Simulation summary

AuAgS4 (P2/c, No. 13), (001) biaxial strain, ε = +3% by SCAN -> calculated smallest valence-to-conduction band gap at the same k-point 1.169 eV
Cd3Hg2Se2Te3 (Cm) by MACE-MPA-0 (machine-learned potential) -> formation energy per atom -0.40 eV per atom